Simulation summary

| formula | space group | method | calculated band-gap energy [eV] | measured |
|---|---|---|---|---|
| Na2Ti3O7 | P21/m | HSE | 4.8 | optical gap = 3.7 eV (pristine, undoped, UV-vis diffuse reflectance) |
| BaCuSF | P4/nmm | HSE | 2.8 | band gap = 3.2 eV (298 K, bulk sample, undoped) |
| BaYF5 | C2/c | G0W0 with spin-orbit coupling | 11.6 | - |
| monoclinic Hg2Te3Zn | Cc, no. 9 | GW (G0W0@r²SCAN) | 0.6 | - |